Calculated properties

At the DFT (r2SCAN) level, PtSnO4 (C2/m) shows a G of 44 GPa and a tensile modulus of 116 GPa.

According to r²SCAN+U, rhombohedral ScCm7Mo6O30 (R-3, No. 148) has a G of 60 GPa and a tensile modulus of 157 GPa.

According to r²SCAN+rVV10, tetragonal Cu2BaKSb2 (P4mm, No. 99) has a G of 17 GPa and a tensile modulus of 45 GPa.

According to DFT (r2SCAN), monoclinic Sn2TiCd9Na6O18 (C2, No. 5) has a G of 53 GPa and a tensile modulus of 138 GPa.

At the DFT (LDA) level, orthorhombic CdO2 (Pnnm, No. 58) shows a G of 37 GPa and a tensile modulus of 103 GPa.

According to DFT (r2SCAN), tetragonal BeZn3Se4 (I-42m, No. 121) has a G of 35 GPa and a tensile modulus of 90 GPa.

According to DFT (r2SCAN), Sc2AlN (P63/mmc) has a G of 83 GPa and a tensile modulus of 201 GPa.

At the DFT (r2SCAN) level, trigonal Be2TiScGe2 (P-3m1, No. 164) shows a G of 91 GPa and a tensile modulus of 216 GPa.

According to DFT (r2SCAN), tetragonal Fe3N (I4_1/amd, No. 141) has a G of 37 GPa and a tensile modulus of 101 GPa. Experiment gives Fe3N (ε, P6322) a shear modulus of 78 GPa and a Young's modulus of 203 GPa.

According to r²SCAN+rVV10, triclinic (C2H6)(CH4)(HCl)2(PBrF2) (P1, No. 1) has a G of 3 GPa and a tensile modulus of 7 GPa.

At the r²SCAN+rVV10 level, rhombohedral Al6LiSi (R-3m, No. 166) shows a G of 33 GPa and a tensile modulus of 83 GPa.

According to DFT (r2SCAN), monoclinic Ni2TcNb5B6 (Cm, No. 8) has a G of 189 GPa and a tensile modulus of 463 GPa.

According to r²SCAN+rVV10, triclinic W4Li2O8I3Br7 (P-1, No. 2) has a G of 12 GPa and a tensile modulus of 30 GPa.

According to DFT (r2SCAN), YAlF6 (Fm-3m) has a G of 44 GPa and a tensile modulus of 115 GPa.

At the DFT (r2SCAN) level, tetragonal Al2FeN3 (I-4m2, No. 119) shows a G of 106 GPa and a tensile modulus of 269 GPa.

According to DFT (r2SCAN), SnGeSi2 (Pna21) has a G of 51 GPa and a tensile modulus of 125 GPa.